First-principles data

TaNbW5Mo in R3m; PBEsol; volume: 16.0 Å³/atom
InGaN2 in P3m1, +1% uniaxial strain along [0001]; PET-OMAD-S (machine-learned potential); energy relative to the unstrained cell: 1.067 meV/atom; uniaxial stress, positive in tension: 2.566 GPa
ordered ZnS0.5Se0.5 in P-4m2, no. 115; PET-OMAD-S (machine-learned potential); formation energy: -0.74 eV/atom
ordered Cd0.5Zn0.5Br2, free-standing 2D crystal; PBEsol; mean in-plane Young's modulus of the sheet: 30.41 N/m
ordered Sc0.5Ga0.5N in Cm, no. 8, (001) biaxial strain, ε = -0.75%; PET-OMat-S (machine-learned potential); energy relative to the unstrained cell: 0.929 meV/atom; mean in-plane stress, positive in tension: -1.482 GPa
HfGe in Fm-3m; PBE; formation energy: -0.60 eV/atom
S in P3121; LAK (remark: doubtful: it relaxed to a cell whose proportions differ from the given one's by over 8%); lowest optical phonon at the zone centre (negative if imaginary): 99.83 cm⁻¹
La2LuAlO6 in C2/m, no. 12, +1.6% [001] uniaxial strain; TPSS; hole mass (harmonic mean over directions): 1.298 m_e
MgSc2HfO6 in Imm2; r2SCAN (remark: doubtful); hole mass (harmonic mean over directions): 1.446 m_e
TiWRuAl2 in I4mm, +2% uniaxial strain along [100], other dimensions held; PBEsol; density of states within about 0.2 eV of the Fermi level: 0.751 states/eV per atom; uniaxial stress, positive in tension: 4.780 GPa
PbZn5SeTe5 in P3m1, no. 156; PBE (remark: doubtful: the gap is so narrow that the bands may be inverted); hole mass (harmonic mean over directions): 0.266 m_e
In2NAs in R3m, no. 160; LDA; density of states within about 0.2 eV of the Fermi level: 0.202 states/eV per atom
low quartz (silica); PET-OMat-S+D3(BJ) (machine-learned potential); lowest optical phonon at the zone centre (negative if imaginary): 125.2 cm⁻¹
Na2VSiO5 in P4/nmm, no. 129; PBE+U; magnetic moment: 0.11 μB/atom
As2AlB3N6 in P3m1, no. 156, 2 GPa; PBE+D3(BJ); volume: 10.4 Å³/atom
HfZr2TaSe8 in R3m, no. 160, 4 GPa; PBEsol; volume: 19.7 Å³/atom